RPBE//rev-vdW-DF2 gives the reaction CH2CCHC(CH2)O* → CH2C(O)CHCCH* + H* on Mo(110) (remark: not checked against measurements) a ΔE_rxn (species adsorbed separately) of -0.78 eV.
TASK gives N substituting for O, with H added, near the a-Al2O3/a-InGaZnO4 interface (2.7 Å into the a-InGaZnO4 from interface 2) (remark: one site in one model; the glass itself may hold the carrier; includes a wider rearrangement of the stack; an unsure charge correction; its depth differs with its charge; the same calculation in HSE06 missed its lab check) a (+4/+3) charge transition level above the a-InGaZnO4 VBM of 0.61 eV.
PBEsol at r2SCAN's lattice gives a nitrogen–hydrogen defect pair (N_i–H_i) in 4H-silicon carbide (#186) (4H polytype, charge +1, Cs symmetry, local vibrational mode: the 3rd highest of 5, mainly a stretch of C-N) a harmonic vibrational frequency of 1365 cm^-1.
LAK on r2SCAN geometries predicts that an O atom (neighbours Ga at 1.92 Å (which has 4 O), In at 2.20 Å (4 O), In at 2.24 Å (5 O), In at 2.35 Å (6 O); 2.7 Å from the defect) at an O vacancy (charge +1; the missing O was bonded to 2 In and 2 Zn; nearest metals Zn at 1.9 Å, In at 2.2 Å, In at 2.3 Å, Zn at 2.5 Å and Zn at 3.2 Å) in non-crystalline InGaZnO4 formed by cooling at 270 kelvin per picosecond (remark: not checked against measurements; a learned potential made the glass; this form is never the stable one in HSE06) has a ¹⁷O isotropic hyperfine coupling constant of -84.0 MHz, a smallest-magnitude principal value of the ¹⁷O hyperfine tensor of -77.0 MHz, a ¹⁷O hyperfine principal value (intermediate in magnitude) of -77.0 MHz and a principal value of A(¹⁷O) with the largest magnitude of -98.0 MHz.
rev-vdW-DF2 gives the reaction Ru(C2H5)Cp(CO)2* → Ru(C2H5)(CO)2* + (Cp)* on Ru(10-15) (remark: this method missed its lab check; an earlier saddle may be higher; only an estimate, as no saddle converged) a forward barrier E_a,fwd, referenced to the adsorbed reactant of 0.68 eV and a transition-state energy relative to the gas-phase reactant of -2.80 eV.
DD-PBE0 on HSE06 geometries gives a nitrogen–hydrogen defect pair (N_i–H_i) in monoclinic hafnium oxide (charge +1, spin 1/2, about C1 symmetry, nucleus: O with 3 Hf at 2.05 to 2.16 Å, 2.4 Å from the atom with the most spin) (remark: this charge is never the stable one) a ¹⁷O hyperfine coupling (A_xx + A_yy + A_zz)/3 of -21.5 MHz, an axial component of the ¹⁷O hyperfine tensor, (A∥ − A_iso)/2 of -16.6 MHz, a ¹⁷O NQCC of 0.60 MHz and a spin-up minus spin-down electron count in the atom's Voronoi cell of 0.095 electrons.
DFT (r2SCAN) gives oxygen-site phosphorus (PO) in α-quartz silica (#154) (charge -1, C1 symmetry, atom: the defect's P, with 2 Si as neighbours) a Si–P–Si bond angle of 106 °.
HSE06-D3(BJ)//r2SCAN+rVV10 gives the reaction H* + H* → H2(g) (recombinative desorption) at neighbouring atoms of two dimers in one row (Si-H and Si-H) on otherwise clean (2×1)-Si(001) with a lone P atom right below the active site (in-plane supercell area 2.36 nm²) (remark: not checked against measurements; a bare dimer is flat rather than buckled in some state; includes a rearrangement after desorption; its electronic state is in doubt) a desorption energy E_des (gaseous product) of -0.19 eV.
r2SCAN+rVV10 gives the etch step *PtF + *F → PtF2(g) (the Pt is an adatom, and takes F from the terrace) on Pt(111) with 3.7 F/nm² on the terrace (1.07 nm² slab cell) (remark: its electronic state is in doubt) a Pt-F separation at the saddle point (bond formed in the reaction) of 1.99 angstrom and an ω_imag at the TS, lower bound on its absolute value of 35 cm^-1.
RPBE + dilute-defect thermodynamics with r2SCAN vibrations gives a titanium-site vacancy (VTi) in titanium disilicide (#70) (cell axes in order of increasing length a, b, c) (remark: the same calculation in r2SCAN missed its lab check on diffusion in compounds) a log₁₀ of the thermal-equilibrium defect concentration per lattice site at 400 °C at exact stoichiometry of -15.6, a base-10 logarithm of the equilibrium number of defects per lattice site at 400 °C in off-stoichiometric material with 0.2 at.% excess silicon of -5.6 and a base-10 logarithm of the equilibrium number of defects per lattice site at 400 °C in off-stoichiometric material with 0.2 at.% excess titanium of -24.4.
r2SCAN+rVV10 predicts that a free-standing (011) film of 8 cation layers cut from polar orthorhombic (Pca21) Hf0.5Zr0.5O2 (polar axis c, Hf and Zr in alternate planes, with 2 × (OH⁻ added on the positive face and H⁺ added on the negative face) per 37 Å² cell) (remark: not checked against measurements; sensitive to the arrangement of H; the k-mesh can miss a band edge) has an E_vac − E_CBM(bulk) at the positive polar face of 1.54 eV and an E_ea relative to the bulk conduction-band edge (negatively polarised face) of 0.68 eV.
DFT (r2SCAN) predicts that missing O atom with F added, near the boundary of amorphous HfO2 on amorphous InGa3Zn2O8 (1.4 Å into the a-InGa3Zn2O8 from interface 1) (remark: one site in one model; includes a wider rearrangement of the stack; a lower structure may be missing; not checked against measurements) has a passivation reaction energy referenced to F2 molecules, with the Fermi level at mid-gap of amorphous InGa3Zn2O8 (negative = exothermic) of -2.25 eV and a reaction energy for passivating the defect with HF and liberating 1/2 H2, Fermi level at the middle of the amorphous InGa3Zn2O8 band gap (exothermic negative) of 0.57 eV.